Computed values

Hf₂Si (space group #194)
functional: r2SCAN
magnetic moment: 0.00 μ_B/atom